Calculated properties

RbSnH [P21/m, No. 11]
functional: DFT-HSE06
average distance from the Rb site to its 3 nearest neighbors: 2.876 Å